Relaxed structures from a DFT study of the aqueous cleavage of the Si-N bond of Si(NHSiH3)2F-NHSiH3 (a cluster model of silicon nitride) by water (helped by H2SO4); 3 further explicit waters, its parts already together

They can include metastable forms and fragments. Learned potentials proposed many of the starting structures.

An intermediate (1 F, 22 H, 3 N, 8 O, 1 S and 4 Si atoms, singlet), relaxed in B3LYP-D4 in a continuum of water:
39
pbc="F F F"
F 0.135 0.255 -1.722
Si -0.131 0.856 -0.215
N -1.964 0.168 -0.468
Si -2.757 0.366 -2.079
N 1.796 1.143 -0.15
Si 2.471 2.463 -1.181
N -0.562 2.52 -0.18
Si -0.397 3.628 1.144
O -1.926 -1.307 2.46
O 0.294 -2.896 -1.227
S -0.638 -3.571 -0.324
O -1.104 -4.859 -0.806
O -1.744 -2.684 0.079
O 0.164 -3.921 0.997
O 1.63 -2.006 1.918
O 2.669 -1.413 -1.139
O 0.015 0.07 1.228
H -1.919 -0.853 -0.274
H -2.386 1.696 -2.603
H -4.218 0.277 -1.871
H -2.274 -0.726 -2.942
H 2.227 0.231 -0.42
H 1.744 2.475 -2.463
H 2.316 3.731 -0.444
H 3.903 2.159 -1.391
H -1.247 2.816 -0.879
H -0.231 5.008 0.626
H 0.799 3.23 1.923
H -1.572 3.618 2.055
H -1.544 -1.743 3.237
H -1.936 -1.992 1.757
H -2.56 0.554 0.276
H 2.079 1.288 0.827
H 2.458 -1.988 1.414
H 0.734 -3.139 1.339
H 3.392 -1.939 -0.768
H 1.878 -1.992 -1.095
H -0.759 -0.352 1.691
H 1.163 -1.171 1.67
